DFT results

t-Hf₀.₅Zr₀.₅O₂ (101) slab in vacuum (P42/nmc, 5 cation layers), hkl referred to a 3.6×3.6×5.2 Å cell, Hf/Zr alternating planes, each face with 1 × (2 N for 3 O) per 45 Å² | r2SCAN+rVV10 (remark: not checked against measurements; it may have no barrier to the lower form; only metastable) | Δd_1,2/d_bulk (cation layers counted from the higher-vacuum-level face) -1.0 % | Δd_2,3/d_bulk (cation layers counted from the higher-vacuum-level face) 1.1 % | Δd_3,4/d_bulk (cation layers counted from the higher-vacuum-level face) 1.7 % | Δd_4,5/d_bulk (cation layers counted from the higher-vacuum-level face) -2.8 %